K3AlF6 (tripotassium hexafluoroaluminate) (space group I4/m, tetragonal), lattice fixed to that of Rb3AlF6 / HSE / computed minimum vertical band gap 8.029 eV
Ga2Sc3N5 (space group I4/mmm, tetragonal), lattice fixed to that of Ga2Al3N5 / SCAN / computed minimum vertical band gap 0.334 eV
Cd3CaO4 (space group Cmmm, orthorhombic), (001) in-plane biaxial strain of -0.5% / TASK / computed minimum vertical band gap 1.467 eV
wurtzite-stannite copper zinc tin sulfide / HSE / computed minimum vertical band gap 1.407 eV / median of the optical transition energies 6.608 eV